compound  symmetry  case  method  remark  surface energy [J/m²]
TiW(100) slab  No. 65  4.7-Å-thick slab  GGA-PBE  doubtful: it includes the strain energy of another functional's geometry  2.65
NbMo2  Fmmm  (100) surface, 4.8 Å film  PET-OMAD-S (machine-learned potential)  -  3.23